First-principles data

formula & system & theory & remark & log10 of the uptake rate ratio of W(110) to SiO$_{2}$ at 150 °C \\
\hline
bare tungsten(110) versus amorphous SiO$_{2}$, OH coverage 4.1 nm⁻² & initial uptake of HfI4 after the inhibitor trimethoxy(propyl)silane (100 Pa; a layer with a one-molecule gap in each cell wherever it stays), precursor supplied at 10 Pa & transition-state theory on optB88-vdW//r2SCAN+rVV10 (no better than guessing on published processes) & r2SCAN+rVV10 missed its lab check on sticking probabilities; first steps on ideal surfaces, not a film's selectivity; one patch of a glass that a learned potential made; the reference surface relaxed to a lower form; the slab has a lower form; this approach missed its lab check on selectivity & 0.0 \\